First-principles data

r2SCAN with HSE06 band edges predicts that the Al_{Be} defect in Be3ZnTe4 in No. 215 has a (+1/-1) charge transition level above the VBM of 2.43 eV and a (+1/-1) charge transition level below the CBM of 0.28 eV.
r2SCAN+U predicts that a random substitutional alloy of Y0.625Gd0.375VO3 in No. 62 has an energy of mixing of 0.7 meV/atom, an Ω (regular solution model) of 0.015 eV per shared site, a net magnetic spin moment μ_spin of 0.12 μB per atom, a calculated density of 6.23 g/cm3 and a (V − V_Vegard)/V_Vegard of 0.0 %.